First-principles data

Q: What does PBEsol give for a 2D sheet of Zr2SSe3?
A: The CBM depth below vacuum is 5.26 eV.

Q: What does LDA give for a (010)-oriented InGa2P2Sb surface (space group Imm2) (4.1-Å-thick slab)?
A: The CBM depth below vacuum is 4.06 eV.

Q: What does HSE06 give for the (010) face of ZnTiN2 (zinc titanium nitride) (space group Pna21) (13.0-Å-thick slab)?
A: The CBM depth below vacuum is 2.14 eV.

Q: What does PBEsol+D3 give for a sheet of CdClI (space group P21/m) (1 layer)?
A: The CBM depth below vacuum is 3.63 eV.

Q: What does r2SCAN give for a 2D sheet of W5S7Se3 (remark: doubtful)?
A: The CBM depth below vacuum is 3.80 eV.

Q: What does r2SCAN give for a (11-20)-oriented Pb2SeTe surface (space group R3m) (4.3-Å-thick slab)?
A: The CBM depth below vacuum is 3.58 eV.

Q: What does HSE12 give for a (100)-oriented CsCaMnCl6 surface (space group C2) (10.4-Å-thick slab)?
A: The CBM depth below vacuum is 5.88 eV.

Q: What does PBEsol give for a (100)-oriented Si2CGe surface (space group C2) (17.2-Å-thick slab)?
A: The CBM depth below vacuum is 4.77 eV.